First-principles data

* thortveitite-type scandium digermanate, scandium-site lead, 1 in every 6 substituted: DFT (r2SCAN) substitution energy 7.38 eV
* Sr4GaSi3 in Pmm2, Pb substituting for Ga, 1 in 4: DFT (r2SCAN) substitution energy -0.03 eV
* Sn3Ge5Se2Te6 in Cm, I substituting for Te (site 1 of 6), 1 in 18: DFT (LDA) substitution energy -0.05 eV
* Sn7Co5 in I4mm, tetragonal, cobalt-site iron (9-fold site), 1 in every 15 substituted: DFT (r2SCAN) substitution energy 0.84 eV
* RhMoZr2 in P4/mmm, tetragonal, molybdenum-site lead, 1 in every 8 substituted: DFT-PBEsol substitution energy 0.13 eV
* ZnAg3Sr2 in Fmmm, orthorhombic, strontium-site barium (next to 8 Ag and 4 Zn), 1 in every 12 substituted: BEEF-vdW (remark: doubtful: it includes the strain energy of another functional's geometry) substitution energy 0.00 eV
* Al2Ta5ZrC4 in P-3m1, trigonal, tantalum-site hafnium (site 3 of 3), 1 in every 20 substituted: r²SCAN+SOC (remark: doubtful: it includes the strain energy of another functional's geometry) substitution energy -0.81 eV
* sillimanite (Al2SiO5) in Pnma, orthorhombic, aluminum-site copper (6-fold site), 1 in every 8 substituted: WC (remark: doubtful: it includes the strain energy of another functional's geometry) substitution energy 7.84 eV
* A15 triniobium aluminide in Pm-3n, cubic, aluminum-site magnesium, 1 in every 16 substituted: hybrid DFT (HSE06) substitution energy 1.63 eV
* ZnSc3N2 in P63/mmc, hexagonal, zinc-site cadmium, 1 in every 8 substituted: hybrid DFT (HSE06) substitution energy -0.10 eV
* Mn2B in I4/mcm, Co substituting for Mn, 1 in 16: DFT (LDA) (remark: doubtful: it includes the strain energy of another functional's geometry) substitution energy 0.50 eV
* arsenic(III) selenide in C2/m, monoclinic, arsenic-site tungsten (3-fold site), 1 in every 12 substituted: hybrid DFT (HSE06) (remark: doubtful: it includes the strain energy of another functional's geometry) substitution energy 1.11 eV
* Zn6W in Fm-3m, cubic, zinc-site silver, 1 in every 24 substituted: DFT-PBEsol substitution energy 1.03 eV
* Pt6LaGe3Si in P-6m2, hexagonal, platinum-site aluminum (11-fold site), 1 in every 18 substituted: DFT-PBEsol substitution energy 0.81 eV
* Al4Cu2NiRu in Amm2, orthorhombic, aluminum-site cadmium (site 1 of 2), 1 in every 16 substituted: DFT-PBEsol substitution energy 1.37 eV
* CuKS in P63/mmc, hexagonal, potassium-site silver, 1 in every 8 substituted: r²SCAN+D3(BJ) substitution energy 2.56 eV
* WP2 in Cmc21, Zr substituting for W, 1 in 12: hybrid DFT (HSE06) substitution energy -1.03 eV
* Ba4Ta2O9 in P63/m, Br substituting for O (4-fold site), 1 in 18: DFT (r2SCAN) substitution energy 3.15 eV
* 6R-tantalum(IV) sulfide, sulfur-site bismuth (site 4 of 4), 1 in every 16 substituted: HSE06+D3(BJ) substitution energy 2.14 eV
* ZnRh3 in R-3m, rhombohedral, zinc-site gold (site 2 of 2), 1 in every 9 substituted: DFT (LDA) (remark: doubtful: it includes the strain energy of another functional's geometry) substitution energy 1.60 eV
* CsCl-type InRh in Pm-3m, cubic, indium-site germanium, 1 in every 16 substituted: SOGGA (remark: doubtful: it includes the strain energy of another functional's geometry) substitution energy 0.28 eV
* PdIrGe in P4/nmm, tetragonal, iridium-site nickel, 1 in every 8 substituted: DFT-PBEsol substitution energy -0.87 eV
* Hf2Pt9Zn in P4/mmm, Cu substituting for Pt (site 2 of 4), 1 in 18: DFT (r2SCAN) substitution energy 0.72 eV
* TiNi4Cu3 in Fmmm, Ta substituting for Ti, 1 in 4: r²SCAN+SOC substitution energy 0.45 eV